Computed values

Calculations on Sn3Ge2Si3 in Cm with DFT (PBEsol) yield a ΔH_f of 0.11 eV atom⁻¹.